Compound; Symmetry; Method; Theoretical direct band gap [eV]
Li2TiO3 (lithium metatitanate); Immm; BLYP; 2.410